{"compound": "gaseous Ru(OH)3Cl", "method": "ωB97X-D3(BJ)", "total dipole moment [D]": 0.28}
{"compound": "amorphous indium gallium zinc oxide with an atomic ratio of In:Ga:Zn = 3:2:1", "system": "Ga atom (bonded to 4 O; 3.57 Å from the defect) at an O vacancy holding one H (charge +1; as H on metal; the missing O was bonded to 1 In, 1 Ga and 2 Zn; nearest metals In at 2.0 Å, Zn at 2.1 Å, Zn at 2.3 Å, Ga at 2.5 Å and In at 3.6 Å)", "method": "r2SCAN", "remark": "such values missed their lab check; a learned potential made the glass; includes a lasting rearrangement of the glass", "⁷¹Ga quadrupolar coupling constant C_Q [MHz]": 14.8, "EFG tensor asymmetry": 0.12}
{"compound": "rupture of the B-O bond between BF₃ and OSiH₃ in the monoanionic borosilicate glass cluster by H2O in water", "system": "direct mechanism in pure water, no adduct, 3 extra explicit H2O", "method": "ωB97M-V/SMD//B3LYP-D4", "remark": "this method missed its lab check; the change with temperature is unreliable", "activation free energy at 80 °C (largest rise from the reactants or any earlier minimum) [kJ mol⁻¹]": 164.8, "log10 k (Eyring, per bond, k in s⁻¹, 80 °C, pure water)": -11.5, "activation free energy at 160 °C (largest rise from the reactants or any earlier minimum) [kJ mol⁻¹]": 174.9, "log10 k (Eyring, per bond, k in s⁻¹, 160 °C, pure water)": -8.1}
{"compound": "GaSb-I", "system": "Cd-on-Ga substitution (Cd_Ga), chemical potentials referenced to the elemental phases", "method": "rev-vdW-DF2 with HSE06 band edges", "remark": "an unsure finite-size correction; not checked against measurements", "formation energy for E_F in the middle of the band gap [eV]": 0.56, "defect charge state q (E_F at midgap) [e]": -1}
{"compound": "short-circuited TiN(111)/wz-Al₀.₆₇Sc₀.₃₃N(0001)/TiN(111) heterostructure with each electrode terminated by its Ti plane", "system": "8 cation planes thick, ordered alloy with zigzag chains of the rarer cation, rock-salt TiN strained to fit the film, single domain, with Mg in place of all the outermost cations at its top interface", "method": "r2SCAN+rVV10", "remark": "not checked against measurements; the electrode is strained by up to 5.6%; an interface reacted; such voltages were far off in lab checks, mostly with the wrong sign", "built-in potential V_bi (n-type Schottky barrier at the top electrode minus that at the bottom, at D = 0) [V]": 0.28}
{"compound": "alpha-Al₂O₃", "space_group": "R3̄c", "system": "La-C pair (La_Al–C_Al), charge 0, C1 symmetry, local vibrational mode: the 2nd highest of 3", "method": "r2SCAN", "fraction of the mode's kinetic energy localized on the defect's C atom": 0.49, "fraction of the mode's kinetic energy on one O atom 1.34 Å from the defect C atom": 0.28, "fraction of the mode's kinetic energy on one O atom 1.33 Å from the defect C atom": 0.19, "tilt of the defect C atom's oscillation direction away from the c-axis [degrees]": 24}
{"compound": "amorphous indium gallium zinc oxide with an atomic ratio of In:Ga:Zn = 2:3:1", "system": "O atom (bonded to 1 In, 1 Ga and 2 Zn at 1.89 to 2.38 Å), undefected host, quenched structure no. 5", "method": "HSE06 on r2SCAN geometries", "remark": "such values missed their lab check; a learned potential made the glass", "¹⁷O quadrupole coupling C_Q (eQV_zz/h) [MHz]": 2.65}
{"compound": "MoO₂Cl₂ + bare diamond(100)-(2×1) symmetric-dimer system", "system": "non-dissociative adsorption, θ = 0.99 nm⁻²", "method": "r2SCAN+rVV10", "remark": "this method missed its lab check; partly dissociated, with a bond stretched by over 18%", "binding energy to the surface (negative if bound) [eV]": -2.93}